Simulation summary

We ran PBE0-D3(BJ)/SMD//B3LYP-D4 on the aqueous cleavage of the Si-O bond of SiH2(OH)-OSiH3 (a cluster model of hydrogen silsesquioxane) by HF (3 further explicit waters, etchant at 1 mol/L, associative path) (remark: this method missed its lab check; the change with temperature is unreliable) and found that its log10 of the Eyring rate per bond in s⁻¹ (80 °C, 1 mol/L of etchant) is 4.8.

When aqueous Al-O scission with OH⁻ as the etching species (Al(OH)<sub>2</sub>(H<sub>2</sub>O)-OAl(OH)<sub>2</sub>(H<sub>2</sub>O) cluster for Al<sub>2</sub>O<sub>3</sub>) (3 further explicit waters, etchant at 1 mol/L, hydrolysis) is calculated with LC-ωPBE-D3(BJ)/SMD//B3LYP-D4 (remark: this method missed its lab check; the change with temperature is unreliable; the metal has fewer neighbors than in many solids, so may react far more easily than its film; the metal may hold too few waters; ωB97M-V's barriers on metals are below measured ones; forms with a further bridge, which can be much lower, were left out), the log10 of the Eyring rate per bond in s⁻¹ (80 °C, 1 mol/L of etchant) is 8.5.

We ran PBE0-D3(BJ)/SMD//B3LYP-D4 on the aqueous cleavage of the Si-O bond of Si(OH)2-O in the ring Si(OH)2O(SiH2O)2 (a cluster model of strained SiO2) by F⁻ (3 further explicit waters, etchant at 1 mol/L, associative path) (remark: this method missed its lab check; the change with temperature is unreliable) and found that its log10 of the Eyring rate per bond in s⁻¹ (80 °C, 1 mol/L of etchant) is 4.3.

We ran r2SCAN-D4/SMD//B3LYP-D4 on the splitting of the Zr–N bond of Zr(OH)<sub>3</sub>-NHZr(OH)<sub>3</sub> (a molecular model of the oxidised surface of zirconium nitride) on reaction with HF in water (3 further explicit waters, etchant at 1 mol/L, a path on which the metal first binds the new group) (remark: this method missed its lab check; the change with temperature is unreliable; rough, as its top isn't a saddle; the metal has fewer neighbors than in many solids, so may react far more easily than its film; the metal may hold too few waters; ωB97M-V's barriers on metals are below measured ones; forms with a further bridge, which can be much lower, were left out) and found that its log10 of the Eyring rate per bond in s⁻¹ (80 °C, 1 mol/L of etchant) is 6.0.

When the In-P bond-breaking step in wet etching of InP (modeled by the In(OH)<sub>2</sub>(H<sub>2</sub>O)-PH<sub>2</sub> cluster) by liquid water (no further explicit waters, etchant at 1 mol/L, hydrolysis) is calculated with r2SCAN-D4/SMD//B3LYP-D4 (remark: this method missed its lab check; the change with temperature is unreliable; a lower path may exist; the metal has fewer neighbors than in many solids, so may react far more easily than its film; the metal may hold too few waters; ωB97M-V's barriers on metals are below measured ones), the log10 of the Eyring rate per bond in s⁻¹ (80 °C, in pure water) is -4.4 and the log10 of the Eyring rate per bond in s⁻¹ (160 °C, in pure water) is -2.0.

We ran LC-ωPBE-D3(BJ)/SMD//B3LYP-D4 on aqueous Ge-O scission with OH⁻ as the etching species (GeCl<sub>2</sub>(OH)-OGeH<sub>3</sub> cluster for GeO<sub>2</sub>) (3 further explicit waters, etchant at 1 mol/L, associative path) (remark: this method missed its lab check; the change with temperature is unreliable) and found that its log10 of the Eyring rate per bond in s⁻¹ (80 °C, 1 mol/L of etchant) is 3.9.

When H<sub>3</sub>PO<sub>4</sub>-promoted Si–O bond cleavage by water in the titanium silicate cluster Si(OH)<sub>3</sub>-OTi(OH)<sub>3</sub> in aqueous solution (3 further explicit waters, etchant at 1 mol/L, associative path) is calculated with r2SCAN-D4/SMD//B3LYP-D4 (remark: this method missed its lab check; the change with temperature is unreliable; the metal has fewer neighbors than in many solids, so may react far more easily than its film; the metal may hold too few waters; forms with a further bridge, which can be much lower, were left out), the log10 of the Eyring rate per bond in s⁻¹ (80 °C, 1 mol/L of etchant) is 0.6 and the log10 of the Eyring rate per bond in s⁻¹ (160 °C, 1 mol/L of etchant) is 0.5.

We ran LC-ωPBE-D3(BJ)/SMD//B3LYP-D4 on Si–O bond scission by HF(aq) in the SiF<sub>3</sub>-OB(OH)<sub>2</sub> cluster model of borosilicate glass (3 further explicit waters, etchant at 1 mol/L, associative path) (remark: this method missed its lab check; the change with temperature is unreliable) and found that its log10 of the Eyring rate per bond in s⁻¹ (80 °C, 1 mol/L of etchant) is 6.4.

When Mo–O bond cleavage in MoO<sub>2</sub>(OH)-OMoO<sub>2</sub>OH (a cluster model of MoO<sub>3</sub>) by H<sub>3</sub>PO<sub>4</sub> in aqueous solution (3 further explicit waters, etchant at 1 mol/L, a path on which the metal first binds the new group) is calculated with PBE0-D3(BJ)/SMD//B3LYP-D4 (remark: this method missed its lab check; the change with temperature is unreliable; the metal has fewer neighbors than in many solids, so may react far more easily than its film; the metal may hold too few waters; ωB97M-V's barriers on metals are below measured ones; forms with a further bridge, which can be much lower, were left out), the log10 of the Eyring rate per bond in s⁻¹ (80 °C, 1 mol/L of etchant) is 8.8 and the log10 of the Eyring rate per bond in s⁻¹ (160 °C, 1 mol/L of etchant) is 8.0.

We ran PBE0-D3(BJ)/SMD//B3LYP-D4 on nucleophilic cleavage of the Ge–H bond in GeH(GeH<sub>3</sub>)<sub>2</sub>–H (a cluster model for Ge) by the F⁻ anion in aqueous media (6 further explicit waters, etchant at 1 mol/L, direct path with no adduct) (remark: this method missed its lab check; the change with temperature is unreliable; ωB97M-V's barriers for Ge and SiGe are far above those from measured etch rates) and found that its log10 of the Eyring rate per bond in s⁻¹ (80 °C, 1 mol/L of etchant) is -11.4.

When the nucleophilic cleavage by F⁻ of the Si–N bond in the Si(OH)<sub>3</sub>-NH<sub>2</sub> cluster model of Si3N4 in aqueous media (2 further explicit waters, etchant at 1 mol/L, associative path) is calculated with LC-ωPBE-D3(BJ)/SMD//B3LYP-D4 (remark: this method missed its lab check; the change with temperature is unreliable; ωB97M-V's Si-N barriers are far below those from measured etch rates), the log10 of the Eyring rate per bond in s⁻¹ (80 °C, 1 mol/L of etchant) is 5.2.

When NH<sub>3</sub>-assisted hydrolysis of the Si–N bond in the silicon nitride cluster model SiF<sub>3</sub>-NHSiH<sub>3</sub> in aqueous solution (3 further explicit waters, etchant at 1 mol/L, associative path) is calculated with PBE0-D3(BJ)/SMD//B3LYP-D4 (remark: this method missed its lab check; the change with temperature is unreliable; ωB97M-V's Si-N barriers are far below those from measured etch rates), the log10 of the Eyring rate per bond in s⁻¹ (80 °C, 1 mol/L of etchant) is 7.2.

We ran r2SCAN-D4/SMD//B3LYP-D4 on the aqueous cleavage of the Si-N bond of Si(NH2)2F-NHSiH3 (a cluster model of silicon nitride) by water (helped by NH4⁺) (3 further explicit waters, etchant at 1 mol/L, associative path) (remark: this method missed its lab check; the change with temperature is unreliable; ωB97M-V's Si-N barriers are far below those from measured etch rates) and found that its log10 of the Eyring rate per bond in s⁻¹ (80 °C, 1 mol/L of etchant) is 5.4.

When Ti silicate Ti-O bond cleavage by H<sub>3</sub>PO<sub>4</sub> (Ti(OH)<sub>3</sub>-OSi(OH)<sub>3</sub> cluster, water as solvent) (3 further explicit waters, etchant at 1 mol/L, a path on which the metal first binds the new group) is calculated with PBE0-D3(BJ)/SMD//B3LYP-D4 (remark: this method missed its lab check; the change with temperature is unreliable; the metal has fewer neighbors than in many solids, so may react far more easily than its film; the metal may hold too few waters; ωB97M-V's barriers on metals are below measured ones; forms with a further bridge, which can be much lower, were left out), the log10 of the Eyring rate per bond in s⁻¹ (80 °C, 1 mol/L of etchant) is 6.3 and the log10 of the Eyring rate per bond in s⁻¹ (160 °C, 1 mol/L of etchant) is 7.5.

We ran LC-ωPBE-D3(BJ)/SMD//B3LYP-D4 on the aqueous oxidation of the Si-H bond of Si(OSiH3)2(SiH3)-H (a cluster model of silicon's native oxide) by HO2⁻ (3 further explicit waters, etchant at 1 mol/L, multistep oxidation) (remark: this method missed its lab check; the change with temperature is unreliable) and found that its log10 of the Eyring rate per bond in s⁻¹ (80 °C, 1 mol/L of etchant) is 0.4.

We ran LC-ωPBE-D3(BJ)/SMD//B3LYP-D4 on the neutral hydrolysis of the Si-O bond in the silicon oxynitride cluster model Si(NH<sub>2</sub>)<sub>2</sub>(OH)-OSiH<sub>3</sub> in water (3 further explicit waters, in pure water, associative path) (remark: this method missed its lab check; the change with temperature is unreliable; probably overstates the barrier, as another protonated group would leave first) and found that its log10 of the Eyring rate per bond in s⁻¹ (80 °C, in pure water) is 1.8 and its log10 of the Eyring rate per bond in s⁻¹ (160 °C, in pure water) is 3.3.

We ran r2SCAN-D4/SMD//B3LYP-D4 on the aqueous cleavage of the Si-N bond of Si(OH)3-NHSi(OH)3 (a cluster model of silicon nitride) by water (helped by H3PO4) (3 further explicit waters, etchant at 1 mol/L, associative path) (remark: this method missed its lab check; the change with temperature is unreliable; ωB97M-V's Si-N barriers are far below those from measured etch rates) and found that its log10 of the Eyring rate per bond in s⁻¹ (80 °C, 1 mol/L of etchant) is 5.6 and its log10 of the Eyring rate per bond in s⁻¹ (160 °C, 1 mol/L of etchant) is 4.7.

When the aqueous reaction of H<sub>3</sub>PO<sub>4</sub> with SiF<sub>3</sub>–NH<sub>2</sub> (a molecular model of silicon nitride) to cleave the Si–N linkage (3 further explicit waters, etchant at 1 mol/L, associative path) is calculated with PBE0-D3(BJ)/SMD//B3LYP-D4 (remark: this method missed its lab check; the change with temperature is unreliable; another path, with a much lower barrier, may be taken instead; ωB97M-V's Si-N barriers are far below those from measured etch rates), the log10 of the Eyring rate per bond in s⁻¹ (80 °C, 1 mol/L of etchant) is 2.9 and the log10 of the Eyring rate per bond in s⁻¹ (160 °C, 1 mol/L of etchant) is 4.8.

When the aqueous cleavage of the Si-C bond of Si(OH)3-CH2Cl (a cluster model of a low-k film, as made or after a plasma) by water (3 further explicit waters, in pure water, associative path) is calculated with ωB97M-V/C-PCM//B3LYP-D4 (remark: this method missed its lab check; the change with temperature is unreliable), the log10 of the Eyring rate per bond in s⁻¹ (80 °C, in pure water) is -14.3 and the log10 of the Eyring rate per bond in s⁻¹ (160 °C, in pure water) is -11.0.

When the SiON wet-etch step in which HF and H<sub>3</sub>O⁺ jointly cleave the Si-N bond of the model cluster Si(OSiH<sub>3</sub>)(NH<sub>2</sub>)<sub>2</sub>-NHSiH<sub>3</sub> in water (3 further explicit waters, etchant at 1 mol/L, its parts already together, associative path) is calculated with ωB97M-V/C-PCM//B3LYP-D4 (remark: this method missed its lab check; the change with temperature is unreliable; probably overstates the barrier, as another protonated group would leave first; ωB97M-V's Si-N barriers are far below those from measured etch rates), the log10 of the Eyring rate per bond in s⁻¹ (80 °C, 1 mol/L of preassociated etchant) is 9.3.

We ran ωB97M-V/C-PCM//B3LYP-D4 on the aqueous cleavage of the Sb-O bond of Sb(OH)2-OSb(OH)2 (a cluster model of the native oxide of a III-V compound of Sb) by water (3 further explicit waters, in pure water, associative path) (remark: this method missed its lab check; the change with temperature is unreliable) and found that its log10 of the Eyring rate per bond in s⁻¹ (80 °C, in pure water) is 0.5 and its log10 of the Eyring rate per bond in s⁻¹ (160 °C, in pure water) is 1.0.

When the aqueous cleavage of the Ga-O bond of GaF2(H2O)-OGa(OH)2(H2O) (a cluster model of Ga2O3) by HF with H3O⁺ (3 further explicit waters, etchant at 1 mol/L, its parts already together, a path on which the metal first binds the new group) is calculated with ωB97M-V/C-PCM//B3LYP-D4 (remark: this method missed its lab check; the change with temperature is unreliable; the metal has fewer neighbors than in many solids, so may react far more easily than its film; the metal may hold too few waters; ωB97M-V's barriers on metals are below measured ones; forms with a further bridge, which can be much lower, were left out), the log10 of the Eyring rate per bond in s⁻¹ (80 °C, 1 mol/L of preassociated etchant) is 6.1.

We ran PBE0-D3(BJ)/SMD//B3LYP-D4 on the aqueous oxidation of the Si-Si bond of SiH2-SiH2 in the ring SiH2(SiH2)3 (a cluster model of amorphous silicon) by HO2⁻ (3 further explicit waters, etchant at 1 mol/L, multistep oxidation) (remark: this method missed its lab check; the change with temperature is unreliable) and found that its log10 of the Eyring rate per bond in s⁻¹ (80 °C, 1 mol/L of etchant) is 7.3.

We ran PBE0-D3(BJ)/SMD//B3LYP-D4 on the aqueous cleavage of the In-O bond of [In(OH)3-OSi(OH)3]⁻ (a cluster model of a silicate of In) by H2O2 (keeping its O-O bond) (3 further explicit waters, etchant at 1 mol/L, a path on which the metal first binds the new group) (remark: this method missed its lab check; the change with temperature is unreliable; the metal has fewer neighbors than in many solids, so may react far more easily than its film; the metal may hold too few waters; ωB97M-V's barriers on metals are below measured ones; forms with a further bridge, which can be much lower, were left out) and found that its log10 of the Eyring rate per bond in s⁻¹ (80 °C, 1 mol/L of etchant) is 7.4.